{"compound": "ZnGePAs", "space_group": "I2_12_12_1", "system": "uniaxial ε_[010] = +2%, ε⊥ = 0", "method": "HSE06@PBE", "calculated minimum direct band gap [eV]": 1.122}
{"compound": "ZrSn3S7Se", "space_group": "P3m1", "method": "PBE+D3(BJ)", "calculated minimum direct band gap [eV]": 1.148}
{"compound": "cubic perovskite BaZrO3", "system": "+1.5% biaxial strain parallel to (001)", "method": "GW (G₀W₀@PBEsol)", "calculated minimum direct band gap [eV]": 4.885, "experimental value": "unstrained BaZrO3 (cubic perovskite, Pm-3m): smallest direct gap 5.3 eV (Γ-Γ)"}
{"compound": "Ga3AlAs4", "space_group": "Pmm2", "system": "+1% uniaxial strain parallel to [100]", "method": "HSE06@PBE", "calculated minimum direct band gap [eV]": 1.480, "experimental value": "Ga0.75Al0.25As (alloy, F-43m): band gap 1.81 eV (film, 300 K, direct, reflectivity)"}